| Crystal | Symmetry | Method | Remark | Mixing enthalpy with respect to R32 Ba3In4O9 and R32 Sr3In4O9 [meV/atom] |
|---|---|---|---|---|
| Ba2SrIn4O9 | R32 | DFT (PBEsol) | doubtful: the cell and its end members may not have kept one structure | 12.78 |